First-principles data

romarchite (SnO), W on the Sn site by HSE06 + a hydrogenic model with r2SCAN's band mass (remark: an unsure finite-size correction; spin-orbit coupling matters here, and is left out; less sure for a partly filled d or f shell; this method missed its lab check) -> transition level above valence band (+2/+1) 0.30 eV, transition level below conduction band (+2/+1) 0.04 eV, transition level above valence band (+1/0) 0.33 eV, transition level below conduction band (+1/0) 0.01 eV
single gas-phase pair of neutral Y and Zr atoms, lowest-energy state found, separate α and β spatial orbitals by scalar-relativistic CCSD(T) (remark: unlike r2SCAN's) -> net number of unpaired spins (1.6 Å apart) 1, net number of unpaired spins (2.4 Å apart) 1